GGA-PBE gives Sc2In3AlN6 [Fmmm] (+2.25% shear strain between [010] and [001]) an electron band mass of 0.12 m₀.
revPBE gives CaSnF6 [R-3] (in the unit cell of CdSnF6) an electron band mass of 0.90 m₀.